Simulation summary

Crystal; Space group; System; Functional; Remark; Result; experimental value
hcp Li; P6_3/mmc; neutral point defect V_Li, 48-atom cell; LDA; -; D(E) averaged from about 0.4 eV below to about 0.4 eV above EF 0.452 states/eV per atom; -
CsNiCl3-type Br3CdCs; -; point defect Sb_Cd, 1 in 6; PBEsol+D3; doubtful: it includes the strain energy of another functional's geometry; substitution energy 2.62 eV; -
AlN6Sc4Y; Cm; -; PBE; -; "average distance from Sc to its 6 nearest neighbors 2.264 Å; average distance from Al to its 6 nearest neighbors 2.214 Å"; -
BaCaSn2O6; Fm-3m; -; r2SCAN; -; "Hill shear modulus 100.3 GPa; aggregate Young's modulus Y (VRH) 250.3 GPa; ω_max(Γ) of the simulation cell 816.7 1/cm; Hill-averaged Poisson ratio 0.247; polycrystalline longitudinal elastic wave velocity vl 6.921 km s⁻¹; vt (polycrystal) 4.010 km s⁻¹"; -
P2TaV; Imm2; -; PBE; -; E_f -0.88 eV atom⁻¹; -
Ag4S4Ti; I-42m; -; PET-MAD-S 1.6 (machine-learned potential); -; E_f -0.58 eV atom⁻¹; -
Au; Fm-3m; (111) surface, 7.1 Å film; revPBE; -; work function 5.01 eV; work function = 5.3 eV (single crystal, (111) face)
Al3GaMg2O8; R-3m; point defect Co_Al, 1 in 6; HSE03; -; "theoretical maximum bandgap in the neighbourhood of the Fermi energy 4.401 eV; theoretical highest occupied to lowest unoccupied eigenvalue gap 4.401 eV"; -
HfOS; P213; neutral O vacancy, 24-atom cell, from the pure elements; PBEsol; doubtful; ΔEf 6.11 eV; -
ordered Zr0.2Ti0.8N; R-3m; point defect B_N (site 1 of 3), 20% B; LDA; -; D(E) averaged from about 0.4 eV below to about 0.4 eV above EF 0.378 states/eV per atom; -
ordered Ga0.25Al0.75N; P3m1; (11-20) facet, 4.7 Å film; PET-OMAD-S (machine-learned potential); -; surface energy σ 2.28 J m⁻²; -
CrBr3; R-3; sheet, 2 layers; PBEsol; -; EA 4.77 eV; -
MoS2Se2Ta; P-6m2; neutral point defect V_Mo, 24-atom cell, from the pure elements; r2SCAN+D3(BJ); -; ΔEf 5.56 eV; -
CdZn5Se6; P3m1; -; r2SCAN+D4; -; E_f -0.81 eV atom⁻¹; -
CoPtSi2; Pmc2_1; (010) facet, 11.8 Å film; LDA; doubtful: it includes the strain energy of another functional's geometry; surface energy σ 2.63 J m⁻²; -
ordered Sb2Te1.5Se1.5; Cm; (010) facet, 8.3 Å film; LDA; -; "average nearest-neighbor distance ⟨dNN⟩ 2.679 Å; vertical distance between the film's topmost and bottommost nuclei 11.79 Å; minimum atomic pair distance r_min 2.558 Å"; -